Simulation summary

Compound; Theory; Shortest distance to an Mo atom at the transition state of the lowest-barrier hop [angstrom]; zTS − z_top(clean) for the lowest-barrier hop [angstrom]; q_Bader(TS), lowest-barrier hop [e]; Unsigned Hirshfeld spin moment of the adatom in the transition state for the easiest hop [μB]
single Cl atom adsorbed on Mo(100); PBEsol; 2.48; 1.86; -0.63; 0.00